Calculated properties

[r2SCAN on HSE06 geometries] β-Ga2O3 (space group C2/m, no. 12), Fe_Ga-Mg_Ga pair, charge 0, spin 2, on the Ga site with 6 O at a mean 2.00 Å and the Ga site with 6 O at a mean 2.00 Å, about C1 symmetry, nucleus: O with 1 Fe at 1.79 Å, 1 Ga at 1.88 Å and 1 Mg at 2.13 Å, 1.79 Å from the atom with the most spin: e²qQ/h for ¹⁷O = -5.92 MHz, Voronoi spin population of the atom = 0.117 electrons
[rev-vdW-DF2] bare (101) surface of anatase TiO2, ordered monolayer of the carboxylic acid C12H22O2 (R-COOH → RCOO* + H*, R = undec-10-enyl, H* on a surface anion), 3.45 molecules per nm², 2 per cell (remark: not checked against measurements): average reaction energy per adsorbate (uncoated surface and gas as reference, negative = favourable) = -2.06 eV, SAM formation energy per area vs the unfunctionalized surface and gas-phase precursor (favorable when negative) = -7.1 eV/nm²
[ωB97X-D3(BJ)] the transition state of the gas-phase ligand exchange IrCl3 + SiH2I2 → IrCl2I + SiH2ClI, triplet path: breaking Ir–Cl bond length = 2.32 Å, Mayer bond index of the breaking Ir···Cl bond = 0.62, breaking Si–I bond length = 2.74 Å, Mayer bond index of the breaking Si···I bond = 0.63, interatomic distance R(Ir-I) of the incipient bond = 2.54 Å, MBO of the forming Ir–I bond = 0.81
[rev-vdW-DF2] the reaction SiHF* → SiH* + F* on Co/Si-terminated CoSi2(110): F-Si bond length in the transition state (breaking bond) = 1.97 Å, ν‡ (magnitude of the imaginary frequency, fixed slab) = 128 cm⁻¹, q_Bader(ads) at the TS = -0.41 e, ΔZPE‡ (forward) = -0.04 eV
[PBEsol on HSE06 geometries] alpha-Al2O3, point defect Ni_i, charge +2, spin 1, about S6 symmetry: net unpaired spin on all aluminum atoms combined = 0.01 electrons, net unpaired spin on all nickel atoms combined = 1.45 electrons, net unpaired spin on all oxygen atoms combined = 0.55 electrons
[HSE] tetragonal rutile SnO2, In_Sn-H_i pair, charge +1, spin 1/2, about C1 symmetry, nucleus: Sn with 6 O at 2.01 to 2.18 Å, 2.18 Å from the atom with the most spin (remark: the isotropic part lacks core polarization): ¹¹⁹Sn isotropic hyperfine parameter = 107 MHz, A_dip(¹¹⁹Sn) (A∥ = A_iso + 2A_dip) = 5.60 MHz
[r²SCAN] ScAl (space group Pm-3m), free-standing 1 nm diameter [111] nanowire, 24 atoms per repeat, as Al12Sc12, 300 K, current along the wire (remark: not checked against measurements; partly reconstructed from the ideal cut; magnetic here, unlike the bulk, perhaps spuriously): ballistic conductance at E − EF = -0.2 eV = 1.74 G₀, ballistic conductance at E − EF = -0.1 eV = 1.40 G₀, ballistic conductance at E − EF = +0.1 eV = 1.35 G₀, ballistic conductance at E − EF = +0.2 eV = 2.20 G₀
[r2SCAN with a full core hole] a-InGaO (In:Ga = 1:1), O atom (of a hydroxyl; neighbours Ga at 2.15 Å (which has 5 O), In at 2.16 Å (5 O), In at 2.35 Å (6 O); H at 0.979 Å; 0.98 Å from the defect) at interstitial H (charge +1; as a hydroxyl; nearest metals Ga at 2.5 Å, In at 2.6 Å, In at 2.9 Å, Ga at 3.1 Å and Ga at 3.2 Å), 1 eV broadening, energy scale calibrated to ZnO's measured peak (remark: not checked against measurements; a learned potential made the glass): X-ray absorption cross-section σ at O K-edge peak 1 of 2 = 1.33 Mb, X-ray absorption cross-section σ at the 2nd of 2 O K-edge peaks = 1.03 Mb
[r2SCAN+rVV10] non-crystalline SiOCN with 11 atom % H (represented by Si40O40N18C10H14), reaction Si-O + CH3OH → Si-OCH3 + H-O of one molecule with one Si-O bond, at one 1.6 Å bond picked as typical, with the attacked Si bonded to 3 O and 1 C, and the leaving O to 2 Si at an angle of 120° to the bond, with the molecule beside it, before it reacts (remark: the glass is a bond-switching model): separation between the Si under attack and the departing O = 1.60 Å, Si···O separation of the attacked centre and the guest molecule's O = 7.62 Å, O(molecule)–H(transferred) distance = 0.97 Å, internuclear distance r from the migrating H to the leaving-group O = 7.26 Å
[CCSD(T)//ωB97X-D3(BJ)] gas-phase dissociation ZrCp(OH)2 → Zr(OH)2 + Cp (remark: not checked against measurements; a ground state's spin is unsure): D_0 = 4.72 eV
[PBEsol on r2SCAN geometries] Ni3Si (space group Pm-3m, no. 221), point defect Na_Si, rich limits set by the pure elements or spontaneous vacancies, ignoring other compounds (remark: not checked against measurements): dissolution energy of Na from bulk Na (Ni-rich) = 2.34 eV, dissolution energy of Na from bulk Na (Si-rich) = 4.46 eV
[harmonic transition-state theory on r2SCAN+rVV10//rev-vdW-DF2] SiClOCH(CH3)2* → SiOCH(CH3)2* + Cl* on the Si/Ti-terminated C54-TiSi2(131) surface (lattice parameters a < b < c) (remark: the same calculation in rev-vdW-DF2 missed its lab check on barriers; no saddle, and the path may rise further): decadic logarithm of the forward rate coefficient in s⁻¹ at 200 °C = 12.0, decadic logarithm of the forward rate coefficient in s⁻¹ at 300 °C = 12.1, decadic logarithm of the forward rate coefficient in s⁻¹ at 400 °C = 12.2, base-10 logarithm of the per-site reverse rate constant in s⁻¹ at 300 °C and unit coverages = 7.9
[HSE] β-Si3N4, point defect Re_Si, charge +1, spin 1, about Cs symmetry, nucleus: Si with 4 N at 1.71 to 1.74 Å, 3.01 Å from the atom with the most spin, mean of 2 alike (remark: the isotropic part lacks core polarization): ²⁹Si isotropic hyperfine coupling constant = -10.2 MHz, A_dip(²⁹Si) (A∥ = A_iso + 2A_dip) = -1.19 MHz
[PBEsol on r2SCAN geometries] Sc interstitial in a-Si2N2O, Fermi level at mid-gap (remark: not checked against measurements; a learned potential made the glass; the guest binds to a flaw of the glass in some cells): energetically favored charge state = 1 e
[rev-vdW-DF2] clean (110) facet of RuAl, ordered monolayer of the carboxylic acid C7H5F9O2 (R-COOH → RCOO* + ½ H2, R = 1H,1H,2H,2H-perfluorohexyl), 3.19 molecules per nm², 2 per cell (remark: this kind of calculation missed its lab check; r2SCAN+rVV10's magnetism here may be an artefact; such changes were mostly too negative): work function change upon coating = 0.82 eV
[r²SCAN] amorphous In-Ga-Zn-O (In:Ga:Zn = 1:2:1), O atom (bonded to 2 Ga and 1 Zn; 3.56 Å from the defect) at an O vacancy holding one H (charge +1; as H on metal; the missing O was bonded to 1 In and 2 Ga; nearest metals Ga at 1.8 Å, Ga at 2.2 Å, In at 3.3 Å, In at 3.4 Å and Ga at 3.5 Å) (remark: such values missed their lab check; a learned potential made the glass): ¹⁷O NMR quadrupolar coupling parameter C_Q = 5.25 MHz, asymmetry parameter η of the electric field gradient tensor = 0.12
[r2SCAN on HSE06 geometries] 4H-SiC, Be_Si-Mg_Si pair, 4H polytype, charge -1, spin 1/2, on the hexagonal site of Si and the hexagonal site of Si, about C1 symmetry, nucleus: C with 3 Si at 1.85 to 1.87 Å and 1 Mg at 2.17 Å, with the most spin (remark: may be spin-contaminated; in a test radical the isotropic part was over 25% off the all-electron value): isotropic ¹³C hyperfine coupling constant = 75.0 MHz, dipolar part of the ¹³C hyperfine interaction, (A∥ − A_iso)/2 = 47.3 MHz
[r²SCAN] amorphous In-Ga-Zn-O (In:Ga:Zn = 3:2:1), H atom (of a hydroxyl; nearest O at 0.969 and 2.27 Å; its O has Ga at 1.88 Å (which has 4 O), Zn at 2.07 Å (5 O)) at interstitial H (charge +1; as a hydroxyl; nearest metals Ga at 2.4 Å, Zn at 2.5 Å, Ga at 2.8 Å, Zn at 2.9 Å and Ga at 3.1 Å) (remark: such values missed their lab check, which had only other elements; a learned potential made the glass): ²H quadrupolar coupling constant (C_Q) = 0.290 MHz, asymmetry parameter η of the electric field gradient tensor = 0.05
[HSE] Au/2H-WSe2 (adatom on a free-standing monolayer, εxx = εyy = +2%) (remark: a charge is only barely stable; such values missed their lab check): (0/-1) CTL above the VBM = 1.75 eV, (0/-1) CTL below the CBM = 0.04 eV, absolute (0/-1) transition level (vacuum level = 0) = -3.81 eV
[HSE] monoclinic HfO2 (space group P2_1/c, no. 14), C_O-La_Hf pair, charge -2, spin 1/2, on the O site with 4 Hf at a mean 2.20 Å, about C1 symmetry, nucleus: O with 3 Hf at 2.04 to 2.17 Å, 2.85 Å from the atom with the most spin: smallest-magnitude principal value of the ¹⁷O hyperfine tensor = -7.43 MHz, ¹⁷O A-tensor eigenvalue of intermediate magnitude = -7.57 MHz, ¹⁷O principal hyperfine coupling constant (largest in magnitude) = -21.6 MHz, core contribution to the ¹⁷O Fermi contact term = 3.63 MHz
[HSE] diamond-cubic Ge, N_Ge-O_i pair, net spin 1 μB at charge 0 and 0 μB at charge -1 (remark: from an extrapolated curve; such values missed their lab check): E(q = 0, Req of q = -1) − E(q = 0, Req of q = 0) = 0.36 eV, mean number of phonons emitted (Huang–Rhys factor) on relaxing in charge state 0 from the charge -1 geometry = 24
[transition-state theory on r2SCAN+rVV10 with PBEsol's prefactor] isolated Sb adatom on Ti(0001) (remark: this method missed its lab check on barriers): site-to-site jump frequency per path along the easiest direction at 25 °C = 4e+10 s⁻¹, site-to-site jump frequency per path along the easiest direction at 100 °C = 8.8e+10 s⁻¹
[r²SCAN] zinc-blende SiGe (space group F-43m), C on Si's site next to interstitial H, an ordered alloy, charge 0, C3v symmetry, local vibrational mode: the 4th highest of 4: deuterium isotopic shift Δν in the harmonic approximation (D substituted for the defect H) = -15.0 cm⁻¹, harmonic isotopic frequency ratio ω_H/ωD (D substituted for the H atom of the defect) = 1.032, harmonic isotope shift ν(¹³C) − ν(¹²C) for substitution of the defect C atom = -14.9 cm⁻¹
[RPBE] IrAl (CsCl prototype), Σ3 (112)[1-10] symmetric tilt grain boundary, Mg on Ir site, one solute atom per 0.88 nm² (remark: not checked against measurements): E_seg at the most stable segregation site, relative to a substitutional site in bulk IrAl (negative if bound) = -0.81 eV